DFT results

At the r2SCAN+rVV10 level, a shorted capacitor of tetragonal (P4mm) PbTiO3 (001) between Ir(001) electrodes (16 cation planes thick, ending in TiO2 below and PbO above, fcc Ir strained to fit the film, abrupt single-domain model, polarized toward the top interface, at the interface that the polarization points toward) (remark: not checked against measurements) shows a Pb(film)–Ir(electrode) contacts per unit interface area of 6.6 per nm², a d_min(Pb_film–Ir_electrode) of 2.71 Å and a ⟨d⟩ of Pb(film)–Ir(electrode) contacts of 2.71 Å.